Simulation summary

Calculations on Ca$_2$Au$_2$SeTeF$_2$ [P4mm] (keeping the Ca$_2$Ag$_2$SeTeF$_2$ lattice) with HISS yield a theoretical smallest valence-to-conduction band gap at the same k-point of 1.405 eV.

Calculations on TaV$_2$W$_3$C$_3$ [P3m1] with HSEsol yield a theoretical bandgap energy of 0.00 eV.

With HSE06, we obtain for FeGa [Pm$\bar{3}$m] (keeping the FeAl lattice) a theoretical bandgap energy of 0.00 eV.

Calculations on YSc$_2$Rh$_3$Ni$_6$ [C2/m] with HSE06 (remark: doubtful: it relaxed to a cell whose proportions differ from the given one's by over 8%) yield a N(E) within ~0.4 eV of E$_F$ of 0.249 states/eV per atom, a spin polarization near the Fermi level of -20.26 %, a maximum local spin moment of 0.802 μB and an enthalpy of mixing ΔH$_{mix}$ from the P4/mmm end members ScRhNi$_2$ and YRhNi$_2$ of 7.575 meV atom⁻¹.

Calculations on BiAlTe$_3$ [P2$_1$/m] with HSE06 yield a heat of formation of -0.34 eV per atom.

With LDA, we obtain for Ba$_2$SrCa$_3$As$_6$ [R32] a polycrystalline shear modulus in the Voigt-Reuss-Hill approximation of 26.45 GPa, a Young's modulus E in the Hill approximation of 66.97 GPa, a frequency of the highest optical mode at Γ in the computed cell of 234.1 cm⁻¹, an enthalpy of mixing ΔH$_{mix}$ from the P$\bar{6}$m2 end members BaCaAs$_2$ and SrCaAs$_2$ of 6.700 meV atom⁻¹, a Poisson's ratio (Voigt–Reuss–Hill average) of 0.266 and a polycrystalline longitudinal elastic wave velocity v$_l$ of 4.284 km s⁻¹.

With PBEsol, we obtain for Sr$_3$S$_2$Se [P$\bar{3}$m1] a volume per atom of 27.6 Å³ per atom.

With r2SCAN, we obtain for ScInBiO$_2$ [I4mm] ((001) biaxial strain, ε = -2.4%) (remark: without LO-TO splitting) a maximum zone-center phonon frequency (no LO-TO splitting) of 597 cm⁻¹.

Calculations on In$_7$PAs$_6$ [R3m] with PET-OMat-S (machine-learned potential) (remark: without LO-TO splitting) yield a maximum zone-center phonon frequency (no LO-TO splitting) of 294 cm⁻¹.

With r2SCAN, we obtain for Pb2SiGe3 [P3m1] (remark: without LO-TO splitting) a maximum zone-center phonon frequency (no LO-TO splitting) of 307 cm⁻¹.

With TM, we obtain for MgAgGaSe$_3$ [Cm] a theoretical bandgap energy of 0.51 eV.

With vdW-DF2, we obtain for Zr2ZnGa3 [R-3m] a N(E) within ~0.2 eV of E$_F$ of 0.577 states/eV per atom.

Calculations on Bi$_2$VSbO$_8$ [I$\bar{4}$] with AM05+U yield a theoretical bandgap energy of 2.30 eV.

Calculations on InGe$_2$Te$_3$ [P$\bar{3}$m1] with r2SCAN yield a N(E) within ~0.2 eV of E$_F$ of 0.319 states/eV per atom, a direction-averaged Drude plasma frequency of 4.169 eV, an intraband plasma frequency ω$_p$ (E ∥ ab) of 3.990 eV, a Drude plasma frequency for light polarized along c of 4.506 eV, a directionally averaged resistivity–mean free path product of 22.57 10⁻¹⁶ Ω m² and a ρλ perpendicular to the c-axis of 24.47 10⁻¹⁶ Ω m².

Calculations on AsSeI [P3m1] with HSE06+D3(BJ) yield a theoretical smallest valence-to-conduction band gap at the same k-point of 1.714 eV and a hole effective mass (harmonic mean over directions) of 0.495 mₑ.

Calculations on Ti$_3$HfC$_2$N$_2$ [Cmmm] with PBEsol yield a min. optical phonon freq. at Γ (imag. as negative) of 135.3 cm⁻¹, a dimensionless electron–phonon coupling λ$_{el}$-ph of 0.520 and an electron mean free path at 300 K of 6.182 nm.